a free-standing (010) film of 12 cation layers cut from polar orthorhombic (Pca21) ZrO2 (polar axis c, bare) was studied in r²SCAN+rVV10 (remark: not checked against measurements), where its in-plane surface stress τ in the direction of the 5.08 Å cell vector (positive in tension) equals -2.07 N/m, its diagonal component of the surface stress tensor perpendicular to the 5.08 Å lattice vector (tension taken as positive) equals 1.19 N/m and its unsigned shear surface stress along the cell's 5.08 Å side equals 0.01 N/m.